First-principles data

According to HSE, Li2ZnSiSe4 (I-4) has a cell volume per atom of 23 Å³/atom.

At the r²SCAN level, Fe2NiRh (Pm-3m) shows a ρ_calc of 9.09 g/cc, a decomposition energy ΔEd (compound minus competing phases) of 102 meV per atom, an atomization energy per atom of 4.94 eV per atom and a DOS(EF) of 1.22 per eV per atom.

According to r²SCAN+rVV10, elpasolite Cs2NaScF6 (Fm-3m) has a net spin moment of 0.0 μB per atom.

According to r²SCAN, CsBaBr3 (Cmcm) has a ρ_calc of 4.00 g/cc, a decomposition energy ΔEd (compound minus competing phases) of 54 meV per atom and an atomization energy per atom of 3.64 eV per atom. As measured, CsBaBr3 (phase not stated) has a density of 3.8 g/cm³ (single crystal, Eu-doped).

According to r²SCAN, TiCrSi (P-62m) has a net spin moment of 0.4 μB per atom.

According to r²SCAN+rVV10, CuTiO3 (P4/nmm) has a cell volume per atom of 12 Å³/atom.

According to r²SCAN, Ag2Nb4O11 (Cm) has a formation enthalpy of -2.4 eV per atom.

According to HSE, Tl3Ge2F11 (P-1) has a calculated minimum direct band gap of 5.87 eV.